DFT results

Compound	Space group	Case	Theory	Density of states N(E) averaged over approximately E_F ± 0.2 eV [states/eV per atom]
MgYSn2	I4/mmm	(100) surface, 6.8 Å film	SCAN+rVV10	0.478